Calculated properties

Within PBE+U, Rb2B2VO6 in R-3m is found to have a lattice parameter a of 5.203 Å and a unit-cell edge length c of 18.84 Å.
W3ReS8 in Pmm2 was studied in PBE+D3(BJ), where its maximum first-shell bond length around sulfur equals 2.437 Å.
Sc2GaN3 in P-3m1 (-0.8% uniaxial strain along [11-20]) was studied in PBEsol, where its E_strained − E_unstrained equals 0.737 meV/atom and its σ_uniaxial (tensile > 0) equals -2.675 GPa.
Within MS2, δ-molybdenum mononitride in P63mc is found to have a D(E) averaged from about 0.4 eV below to about 0.4 eV above EF of 0.385 states/eV per atom.
A freestanding sheet of BiSbSeTe2 (uniaxially strained in-plane by +1.6%, normal to a shortest lattice vector) was studied in PBE, where its directional harmonic mean hole mass ⟨1/mh*⟩⁻¹ equals 0.555 m₀, its E_strained − E_unstrained equals 1.457 meV/atom and its uniaxial stress (tension positive) equals 0.919 N/m.
Within r2SCAN, h-boron nitride in P63/mmc (+1.6% [1-100] uniaxial strain) is found to have a calculated band gap of 4.08 eV. In experiments on unstrained BN (hexagonal, P63/mmc), the band gap is 6.0 eV (direct).
ordered Zn0.5Hg0.5I2 in P-4m2 (under biaxial strain of +2.4% in the (001) plane) was studied in PBE+D3(BJ), where its mean atomic volume equals 38.4 Å^3/atom.
Within TPSS, FePtB2 in Pmc21 (on the lattice of FeNiB2) (remark: doubtful: the average over energy may be far from the value at the Fermi level itself, and can even change the other way) is found to have a D(E) averaged from about 0.2 eV below to about 0.2 eV above EF of 0.237 states/eV per atom.
Within SevenNet-0 (machine-learned potential), CaMn4O8 in R-3m (under biaxial strain of -0.5% in the (0001) plane) is found to have an E_strained − E_unstrained of 0.463 meV/atom and an avg. in-plane stress (+ = tension) of -1.116 GPa.
A freestanding sheet of PbBi2Te4 was studied in TPSS, where its electron affinity χ equals 4.40 eV.
Cr2MnSb3 in P-3m1 (-0.5% biaxial strain in the (0001) plane) was studied in PBEsol, where its D(E) averaged from about 0.4 eV below to about 0.4 eV above EF equals 0.640 states/eV per atom, its spin polarization ratio near the Fermi energy equals 5.35 %, its largest atomic spin magnetic moment equals 2.746 Bohr magnetons, its E_strained − E_unstrained equals 0.539 meV/atom and its avg. in-plane stress (+ = tension) equals -0.851 GPa.
CuAu-type In0.5Ga0.5As was studied in PET-OMat-S (machine-learned potential), where its mean atomic volume equals 26.7 Å^3/atom.
Mg2ZnO3 in P-3m1 (under biaxial strain of +2% in the (0001) plane) was studied in rigid-ion Morse (force field) (remark: without LO-TO splitting), where its ω_max(Γ) equals 691 1/cm.
ordered Si2.5Ge0.5Sb4 in Pm was studied in r2SCAN, where its D(E) averaged from about 0.4 eV below to about 0.4 eV above EF equals 0.298 states/eV per atom.
Within PBEsol, monoclinic silver orthovanadate (under biaxial strain of +1.5% in the (001) plane) is found to have an effective mass of electrons of 1.34 m₀.
NaAuC2N2 in R-3 (+1% biaxial strain in the (0001) plane) was studied in HSE06@PBE, where its calculated min. direct gap equals 2.186 eV.